{"formula": "sulfur solute at the Σ7 CSL symmetric tilt boundary (321)[-111] in fcc copper", "case": "most stable site, one solute atom per 0.96 nm²", "xc": "DFT-r2SCAN", "minimum S-Cu distance from the solute [Å]": 2.29, "net Bader charge of the S solute [e]": -0.81, "S solute Voronoi volume [Å3]": 11.4}